Simulation summary

Compound & Symmetry & Case & Method & Remark & Result \\
\hline
CaSn4Te5 & I4/mmm & - & r2SCAN+rVV10 & has imaginary modes & wavenumber of the most imaginary phonon mode -24 cm-1; upper limit of the phonon spectrum 197 cm-1; highest LO phonon frequency at Γ 173 cm-1 \\
TlYSe$_2$ (thallium yttrium selenide) & R$\bar{3}$m & - & r2SCAN+rVV10 & - & percent change in lattice parameter a per 1% change in volume 0.34; percent change in lattice parameter c per 1% change in volume 0.32 \\
Y$_4$Sb$_3$Te & Pmmm & - & r2SCAN & - & ω$_p$ 3.5 eV; square root of the mean-square Fermi velocity 0.75 ×10⁶ m/s; logarithmic moment ω$_{ln}$ of the Eliashberg function 15 meV; coupling-weighted RMS phonon energy 16 meV; λ⟨(ħω)²⟩ 48 meV²; energy below which phonons contribute 50% of the EPC constant λ 17 meV \\
CaAlSiH & P3m1 & - & r2SCAN & - & Raman shift of the strongest line 171 cm-1; area fraction of the most intense Raman line in per cent 41; differential Raman cross section per unit volume of the strongest line 2900 ×10⁻⁹ per cm per sr; Raman efficiency summed over all modes 7100 ×10⁻⁹ per cm per sr; average electronic dielectric constant 12.11 \\
Ag2MgTiSe4 & I-4 & - & r2SCAN and r2SCAN+rVV10 & - & refractive index n$_⊥$ for polarisation normal to c 2.754; refractive index n$_c$ (E ∥ c) 2.664 \\
BaCaMgSbAs & Cmc2$_1$ & at 300 K & r2SCAN+rVV10 & - & phonon frequency at which cumulative κ$_{lat}$ reaches 50% of the total 41 cm-1; phonon frequency at which cumulative κ$_{lat}$ reaches 90% of the total 100 cm-1 \\
C$_6$H$_2$Ag$_2$N$_2$O$_4$ & P4$_3$ & - & r2SCAN+rVV10 & - & switching energy barrier ΔE (upper limit) 200 meV per atom; upper bound to the double-well depth of the polar distortion 181 meV per atom; upper bound on the ideal switching field 204 MV/cm; nonpolar reference energy per atom above the polar state 181 meV per atom \\
LaZnSbO & P4/nmm & p-type carriers & r2SCAN + SOC & The undoped crystal's own electrons and holes change the coefficient by 10 μV/K or more up to 10¹⁹ per cm³ at 300 K, up to 10²⁰ at 600 K and up to 10²⁰ at 900 K, and the second set's often at heavier doping and lower temperature too. Those values, of which some even have their sign reversed, hang on the gap, and on giving electrons and holes the same relaxation time. r2SCAN can close a real gap. HSE06 gives these bands a gap of 0.36 eV & S (300 K, doping 1e+18 cm⁻³) -37 μV/K; S (300 K, doping 1e+19 cm⁻³) 82 μV/K; S (300 K, doping 1e+20 cm⁻³) 92 μV/K; S (300 K, doping 1e+21 cm⁻³) 37 μV/K \\
Cu$_2$GaBSe$_4$ & I$\bar{4}$ & - & r2SCAN & signs depend on the cell's orientation & piezoelectric charge coefficient d14 -0.5 pC/N; piezoelectric charge coefficient d15 0.2 pC/N; piezoelectric charge coefficient d31 -0.8 pC/N; piezoelectric charge coefficient d36 1.9 pC/N \\
Ta$_4$N$_5$ (tantalum nitride) & I4/m & - & r2SCAN & without LO-TO splitting & highest phonon wavenumber at q = 0 (without LO–TO splitting) 692 cm-1 \\
DyIrSi$_3$ (dysprosium iridium silicide) & I4mm & p-type carriers & r2SCAN + SOC & The undoped crystal's own electrons and holes change the coefficient by 10 μV/K or more up to 10²¹ per cm³ at 300 K, up to 10²¹ at 600 K and up to 10²¹ at 900 K, and the second set's often at heavier doping and lower temperature too. Those values hang on the overlap, and on giving electrons and holes the same relaxation time. In the DFT code and without spin-orbit coupling, HSE06 gives these bands no gap & S (900 K, doping 1e+18 cm⁻³) 5 μV/K; S (900 K, doping 1e+19 cm⁻³) 5 μV/K; S (900 K, doping 1e+20 cm⁻³) 5 μV/K; S (900 K, doping 1e+21 cm⁻³) 6 μV/K \\
ordered CdTe$_{0.8}$S$_{0.2}$ & R3m & conduction electrons & r2SCAN + SOC & The undoped crystal's own electrons and holes change the coefficient by 10 μV/K or more up to 10¹⁸ per cm³ at 900 K, and the second set's often at heavier doping and lower temperature too. Those values hang on the gap, and on giving electrons and holes the same relaxation time. r2SCAN usually makes a gap too narrow. HSE06 gives these bands a gap of 0.84 eV & S (600 K, doping 1e+18 cm⁻³) -313 μV/K; S (600 K, doping 1e+19 cm⁻³) -145 μV/K; S (600 K, doping 1e+20 cm⁻³) -47 μV/K \\
Sr2CrWO6 & P21/c & - & r2SCAN+U and HSE06 & - & largest ω$_{LO}$ among the polar modes 764 cm-1 \\
Cu3VTe3S & R3m & at 300 K & r2SCAN & - & phonon frequency at which cumulative κ$_{lat}$ reaches 50% of the total 37 cm-1; phonon frequency at which cumulative κ$_{lat}$ reaches 90% of the total 63 cm-1 \\
tetragonal perovskite BaTiO$_3$ & - & p-type carriers & r2SCAN + SOC & - & maximum power factor per unit relaxation time (PF/τ) at room temperature 14 ×10¹⁰ W/(m K² s); maximum power factor per unit relaxation time (PF/τ) at 600 K 28 ×10¹⁰ W/(m K² s); maximum power factor per unit relaxation time (PF/τ) at 900 K 47 ×10¹⁰ W/(m K² s) \\
V$_3$B$_2$ (vanadium boride) & P4/mbm & - & r2SCAN & without LO-TO splitting & highest phonon wavenumber at q = 0 (without LO–TO splitting) 770 cm-1 \\